DFT results

At the r2SCAN with a full core hole level, an O atom (of a hydroxyl; neighbours Ga at 1.90 Å (which has 5 O), In at 2.08 Å (5 O); H at 0.966 Å; 0.97 Å from the defect) at interstitial H (charge +1; as a hydroxyl; nearest metals In at 2.5 Å, Ga at 2.5 Å, Ga at 2.7 Å, Ga at 3.1 Å and Ga at 3.1 Å) in amorphous In-Ga oxide (In:Ga = 1:1) (1 eV broadening, energy scale calibrated to ZnO's measured peak) (remark: not checked against measurements; a learned potential made the glass; includes a lasting rearrangement of the glass) shows an O K-edge XAS peak cross-section (1st of 2 peaks) of 1.39 Mb and a cross section at the 2nd of 2 maxima in the O K-edge NEXAFS of 0.56 Mb.

At the r2SCAN with a full core hole level, an O atom (of a hydroxyl; neighbours In at 2.21 Å (which has 6 O), In at 2.24 Å (5 O), In at 2.37 Å (6 O); H at 0.992 Å; 0.99 Å from the defect) at interstitial H (charge +1; as a hydroxyl; nearest metals Ga at 2.5 Å, In at 2.6 Å, In at 2.6 Å, In at 2.9 Å and In at 3.1 Å) in amorphous In-Ga-Zn oxide (In:Ga:Zn = 5:1:3) (1 eV broadening, energy scale calibrated to ZnO's measured peak) (remark: not checked against measurements; a learned potential made the glass) shows an O K-edge XAS peak cross-section (1st of 4 peaks) of 0.94 Mb, a cross section at the 2nd of 4 maxima in the O K-edge NEXAFS of 1.08 Mb, a photoabsorption cross-section σ at the 3rd of 4 O K-edge peaks of 0.94 Mb and an O K-edge NEXAFS peak height (absolute cross section, 4th of 4 peaks) of 0.41 Mb.

At the LAK with a full core hole on r2SCAN geometries level, an O atom (neighbours Zn at 2.04 Å (which has 5 O), In at 2.08 Å (5 O), In at 2.14 Å (6 O), Zn at 2.22 Å (5 O)) in amorphous In-Zn mixed oxide with a molar In-to-Zn ratio of 2:1 (melt-quench model no. 1, without defects, 1 eV smearing, energy calibration from the experimental ZnO peak position) (remark: not checked against measurements; a learned potential made the glass) shows an O K-edge XAS peak cross-section (1st of 5 peaks) of 0.67 Mb, a cross section at the 2nd of 5 maxima in the O K-edge NEXAFS of 0.85 Mb, a photoabsorption cross-section σ at the 3rd of 5 O K-edge peaks of 0.64 Mb, an O K-edge NEXAFS peak height (absolute cross section, 4th of 5 peaks) of 0.57 Mb and an O K-edge NEXAFS peak height (absolute cross section, 5th of 5 peaks) of 0.41 Mb.

According to r2SCAN with half a core hole, an O atom (of a hydroxyl; neighbours Zn at 2.10 Å (which has 4 O), In at 2.21 Å (5 O), In at 2.28 Å (5 O); H at 1.007 Å; 1.01 Å from the defect) at interstitial H (charge +1; as a hydroxyl; nearest metals Ga at 2.5 Å, Zn at 2.6 Å, In at 2.7 Å, Zn at 2.8 Å and In at 3.0 Å) in amorphous In-Ga-Zn-O (In:Ga:Zn = 2:1:1) (smeared by 1 eV, energy axis anchored to the peak position measured for ZnO) (remark: not checked against measurements; a learned potential made the glass; includes a lasting rearrangement of the glass) has an O K-edge XAS peak cross-section (1st of 3 peaks) of 0.81 Mb, a cross section at the 2nd of 3 maxima in the O K-edge NEXAFS of 1.34 Mb and a photoabsorption cross-section σ at the 3rd of 3 O K-edge peaks of 0.49 Mb.

According to r2SCAN with a full core hole, an O atom (neighbours Zn at 1.96 Å (which has 3 O), Ga at 2.03 Å (3 O), In at 2.13 Å (5 O), Zn at 2.19 Å (4 O); 2.96 Å from the defect) at an O vacancy (charge 0; the missing O was bonded to 2 In, 1 Ga and 1 Zn; nearest metals Ga at 1.6 Å, In at 1.9 Å, Zn at 2.3 Å, In at 2.7 Å and Ga at 3.0 Å) in amorphous In-Ga-Zn-O (In:Ga:Zn = 1:1:2) (smeared by 1 eV, energy axis anchored to the peak position measured for ZnO) (remark: not checked against measurements; a learned potential made the glass; includes a lasting rearrangement of the glass) has an O K-edge XAS peak cross-section (1st of 2 peaks) of 0.89 Mb and a cross section at the 2nd of 2 maxima in the O K-edge NEXAFS of 1.01 Mb.

According to LAK with a full core hole on r2SCAN geometries, an O atom (neighbours Ga at 2.13 Å (which has 6 O), In at 2.14 Å (6 O), In at 2.18 Å (7 O), In at 2.23 Å (6 O)) in amorphous In-Ga mixed oxide with a molar In-to-Ga ratio of 2:1 (melt-quench model no. 2, without defects, 1 eV smearing, energy calibration from the experimental ZnO peak position) (remark: not checked against measurements; a learned potential made the glass) has an O K-edge XAS peak cross-section (1st of 3 peaks) of 0.97 Mb, a cross section at the 2nd of 3 maxima in the O K-edge NEXAFS of 0.87 Mb and a photoabsorption cross-section σ at the 3rd of 3 O K-edge peaks of 0.81 Mb.

At the r2SCAN with a full core hole level, an O atom (neighbours Zn at 1.91 Å (which has 4 O), Zn at 1.96 Å (5 O), Zn at 1.99 Å (5 O), Zn at 2.00 Å (5 O)) in amorphous Ga-Zn oxide (Ga:Zn = 1:2) (defect-free, quenched sample 3, 1 eV broadening, energy scale calibrated to ZnO's measured peak) (remark: not checked against measurements; a learned potential made the glass) shows an O K-edge XAS peak cross-section (1st of 3 peaks) of 1.21 Mb, a cross section at the 2nd of 3 maxima in the O K-edge NEXAFS of 0.55 Mb and a photoabsorption cross-section σ at the 3rd of 3 O K-edge peaks of 0.46 Mb.

At the LAK with a full core hole on r2SCAN geometries level, an O atom (neighbours Ga at 1.78 Å (which has 4 O), Zn at 1.95 Å (5 O), Zn at 1.97 Å (4 O); 3.54 Å from the defect) at an O vacancy (charge 0; the missing O was bonded to 3 Ga and 1 Zn; nearest metals Ga at 1.6 Å, Ga at 1.8 Å, Ga at 2.1 Å, Zn at 2.7 Å and Ga at 3.5 Å) in amorphous Ga-Zn mixed oxide with a molar Ga-to-Zn ratio of 5:1 (smeared by 1 eV, energy axis anchored to the peak position measured for ZnO) (remark: not checked against measurements; a learned potential made the glass) shows an O K-edge XAS peak cross-section (1st of 3 peaks) of 0.87 Mb, a cross section at the 2nd of 3 maxima in the O K-edge NEXAFS of 0.80 Mb and a photoabsorption cross-section σ at the 3rd of 3 O K-edge peaks of 0.40 Mb.

At the r2SCAN with half a core hole level, an O atom (neighbours Ga at 1.85 Å (which has 4 O), Ga at 2.04 Å (5 O), Ga at 2.19 Å (5 O), In at 2.19 Å (7 O)) in amorphous InGaZnO4 (cooled at 3 K/ps) (defect-free, quenched sample 7, 1 eV broadening, energy scale calibrated to ZnO's measured peak) (remark: not checked against measurements; a learned potential made the glass) shows an O K-edge XAS peak cross-section (1st of 3 peaks) of 1.00 Mb, a cross section at the 2nd of 3 maxima in the O K-edge NEXAFS of 1.11 Mb and a photoabsorption cross-section σ at the 3rd of 3 O K-edge peaks of 0.45 Mb.

At the LAK with a full core hole on r2SCAN geometries level, an O atom (neighbours Zn at 2.00 Å (which has 4 O), Zn at 2.07 Å (5 O), In at 2.11 Å (5 O), In at 2.17 Å (6 O)) in amorphous In-Zn oxide (In:Zn = 1:2) (defect-free, quenched sample 4, 1 eV broadening, energy scale calibrated to ZnO's measured peak) (remark: not checked against measurements; a learned potential made the glass) shows an O K-edge XAS peak cross-section (1st of 3 peaks) of 0.85 Mb, a cross section at the 2nd of 3 maxima in the O K-edge NEXAFS of 0.79 Mb and a photoabsorption cross-section σ at the 3rd of 3 O K-edge peaks of 0.81 Mb.

According to r2SCAN with a full core hole, an O atom (neighbours In at 2.06 Å (which has 6 O), In at 2.12 Å (5 O), In at 2.13 Å (6 O), In at 2.18 Å (6 O)) in amorphous In-Ga-Zn-O (In:Ga:Zn = 3:2:1) (melt-quench model no. 1, without defects, 1 eV smearing, energy calibration from the experimental ZnO peak position) (remark: not checked against measurements; a learned potential made the glass) has an O K-edge XAS peak cross-section (1st of 3 peaks) of 0.58 Mb, a cross section at the 2nd of 3 maxima in the O K-edge NEXAFS of 1.11 Mb and a photoabsorption cross-section σ at the 3rd of 3 O K-edge peaks of 0.88 Mb.

According to r2SCAN with a full core hole, an O atom (neighbours Ga at 1.78 Å (which has 4 O), Ga at 1.79 Å (4 O)) in amorphous Ga-Zn oxide (Ga:Zn = 2:1) (defect-free, quenched sample 4, 1 eV broadening, energy scale calibrated to ZnO's measured peak) (remark: not checked against measurements; a learned potential made the glass) has an O K-edge XAS peak cross-section (1st of 4 peaks) of 0.98 Mb, a cross section at the 2nd of 4 maxima in the O K-edge NEXAFS of 0.95 Mb, a photoabsorption cross-section σ at the 3rd of 4 O K-edge peaks of 0.43 Mb and an O K-edge NEXAFS peak height (absolute cross section, 4th of 4 peaks) of 0.45 Mb.

At the LAK with a full core hole on r2SCAN geometries level, an O atom (neighbours Ga at 1.83 Å (which has 4 O), Ga at 1.84 Å (4 O), Zn at 1.95 Å (4 O), Zn at 2.33 Å (5 O)) in amorphous Ga-Zn mixed oxide with a molar Ga-to-Zn ratio of 1:1 (melt-quench model no. 6, without defects, 1 eV smearing, energy calibration from the experimental ZnO peak position) (remark: not checked against measurements; a learned potential made the glass) shows an O K-edge XAS peak cross-section (1st of 3 peaks) of 0.92 Mb, a cross section at the 2nd of 3 maxima in the O K-edge NEXAFS of 1.03 Mb and a photoabsorption cross-section σ at the 3rd of 3 O K-edge peaks of 0.60 Mb.

At the r2SCAN with half a core hole level, an O atom (of a hydroxyl; neighbours Zn at 1.97 Å (which has 4 O), Zn at 2.01 Å (4 O), Zn at 2.02 Å (4 O); H at 1.032 Å; 1.03 Å from the defect) at interstitial H (charge +1; as a hydroxyl; nearest metals Zn at 2.3 Å, Zn at 2.3 Å, Zn at 2.6 Å, Zn at 2.6 Å and Zn at 2.7 Å) in amorphous In-Zn mixed oxide with a molar In-to-Zn ratio of 1:5 (smeared by 1 eV, energy axis anchored to the peak position measured for ZnO) (remark: not checked against measurements; a learned potential made the glass) shows an O K-edge XAS peak cross-section (1st of 2 peaks) of 1.06 Mb and a cross section at the 2nd of 2 maxima in the O K-edge NEXAFS of 1.67 Mb.

At the r2SCAN with a full core hole level, an O atom (neighbours Zn at 1.99 Å (which has 3 O), Zn at 2.06 Å (4 O), In at 2.12 Å (5 O), In at 2.19 Å (6 O); 2.0 Å from the defect) at an O vacancy (charge 0; the missing O was bonded to 3 In and 1 Zn; nearest metals In at 1.8 Å, In at 2.0 Å, Zn at 2.5 Å, In at 2.7 Å and In at 3.5 Å) in amorphous In-Zn mixed oxide with a molar In-to-Zn ratio of 1:3 (smeared by 1 eV, energy axis anchored to the peak position measured for ZnO) (remark: not checked against measurements; a learned potential made the glass; it may ionize in a larger cell) shows an O K-edge XAS peak cross-section (1st of 3 peaks) of 1.29 Mb, a cross section at the 2nd of 3 maxima in the O K-edge NEXAFS of 0.64 Mb and a photoabsorption cross-section σ at the 3rd of 3 O K-edge peaks of 0.51 Mb.

At the r2SCAN with a full core hole level, an O atom (neighbours Ga at 1.83 Å (which has 4 O), Ga at 1.90 Å (5 O), Zn at 1.92 Å (4 O)) in amorphous In-Ga-Zn-O (In:Ga:Zn = 1:2:1) (melt-quench model no. 5, without defects, 1 eV smearing, energy calibration from the experimental ZnO peak position) (remark: not checked against measurements; a learned potential made the glass) shows an O K-edge XAS peak cross-section (1st of 3 peaks) of 0.93 Mb, a cross section at the 2nd of 3 maxima in the O K-edge NEXAFS of 1.06 Mb and a photoabsorption cross-section σ at the 3rd of 3 O K-edge peaks of 0.44 Mb.